Calculated properties

compound, space group, system, method, result
trigonal PtSn₂S₄Se₂, P3m1, -, HSE06+D3(BJ), calculated smallest direct gap 1.992 eV; directionally averaged hole effective mass (harmonic mean) 0.957 m_e; arithmetic mean of the Voigt and Reuss shear moduli 30.09 GPa; Young's modulus (Voigt–Reuss–Hill average) 74.76 GPa; single-crystal elastic constant C11 161.3 GPa; single-crystal elastic constant C12 46.25 GPa
rhombohedral SnZnAsSb, R3m, -, DFT-HSE06, calculated smallest direct gap 0.586 eV
tetragonal barium gallium tantalum oxide Ba₂GaTaO₆, P4/mmm, -, PBE0-1/3, calculated smallest direct gap 4.447 eV
LiGaSSe, I212121, -1% biaxial strain in the (010) plane, r2SCANh, calculated smallest direct gap 3.826 eV; strain energy Es 0.949 meV/atom; average of the two in-plane principal stresses (tension taken as positive) -0.717 GPa
Be2ZnCdTe4, Pc, -, HSEsol, calculated smallest direct gap 2.665 eV; directionally averaged hole effective mass (harmonic mean) 0.328 m_e
cubic Mg₄TeSe₃, Pm3̄m, +1% biaxial strain in the (111) plane, DFT-PBEsol, calculated smallest direct gap 1.082 eV
tetragonal Al₃AsSb₂, I4̄m2, -1.2% biaxial strain in the (001) plane, DFT-HSE06, calculated smallest direct gap 1.618 eV
rhombohedral Li₅HF₄, R3̄m, +2% biaxial strain in the (0001) plane, RS-DDH, calculated smallest direct gap 9.262 eV
monoclinic magnesium carbide Mg₂C₃, C2/m, -1.5% biaxial strain in the (100) plane, DFT-HSE06, calculated smallest direct gap 3.426 eV; strain energy Es 2.357 meV/atom; average of the two in-plane principal stresses (tension taken as positive) -2.389 GPa
Sc2AlN3, Pmmm, -, RS-DDH, calculated smallest direct gap 1.324 eV
monoclinic strontium thorium lithium telluride Sr₂ThLi₂Te₅, C2/m, -, DFT-PBEsol, calculated smallest direct gap 1.006 eV
monoclinic PtRuTiHfSb₂, Cc, +2.4% uniaxial strain along [010], DFT-PBEsol, calculated smallest direct gap 0.868 eV
trigonal Ca₂SF₂, P3̄m1, -, HSEsol, calculated smallest direct gap 4.690 eV
monoclinic yttrium scandium indium nitride YSc₂In₂N₅, Cm, +1.5% biaxial strain in the (001) plane, rMS-RPBEl, calculated smallest direct gap 1.584 eV
orthorhombic gallium aluminum nitride GaAlN₂, Pmmn, at 8 GPa, HSEsol, calculated smallest direct gap 4.006 eV
orthorhombic Ga₃Al₃P₄Bi₂, Pmm2, on the lattice of Ga3Al3P4Sb2, DFT-HSE06, calculated smallest direct gap 0.878 eV